Calculations on the S-doped Ru (10-13) GB (substitutional, loose + tight sites, 2× cell) with PET-MAD (a learned potential, grain ang: 18, relaxed ang: 12) yield a segregation energy per defect of -0.0241 eV and an excess volume of 0.771 Å.
Calculations on the Cu Σ11(113) boundary containing one tight-site vacancy per 2-fold cell with r²SCAN (VASP, on a learned potential's structure, mesh ang: 40) yield a segregation energy per defect of -0.0337 eV and a boundary energy of 1.21 J/m².
With LDA (VASP, on a learned potential's structure), we obtain for a Σ19(116) grain boundary in Cu with C in hole 1 and C in hole 3 and C for its roomy atom, in a 2-fold cell a segregation energy per defect of -0.852 eV.
Calculations on a (10-11) grain boundary in Ru with a vacancy at the expanded site with PET-MAD (a learned potential) yield a segregation energy per defect of 0.332 eV, a boundary energy of 3.54 J/m² and an excess volume of 0.931 Å.
With r²SCAN, we obtain for a Σ3 twist (110) grain boundary in Cu, second form, with S in hole 3 and its tight atom taken out a segregation energy per defect of -0.908 eV, a boundary energy of 0.46 J/m², an excess volume of 0.847 Å and a specific resistance of 0.6087 fΩ m².
Calculations on a Σ13(510) Cu grain boundary with O substituted at both the loose and tight sites with PET-MAD (a learned potential) yield a segregation energy per defect of -0.807 eV and an excess volume of 1.01 Å.
With PET-MAD (a learned potential), we obtain for the S-doped Mo Σ9(114) grain boundary (interstitial positions 1 and 2 both occupied) a segregation energy per defect of -2.29 eV and an excess volume of 1.06 Å.
With PET-MAD (a learned potential), we obtain for a Ru (10-11) grain boundary with C at interstitial sites 1, 2 and 3 a segregation energy per defect of -0.321 eV, a boundary energy of -0.771 J/m² and an excess volume of 1.53 Å.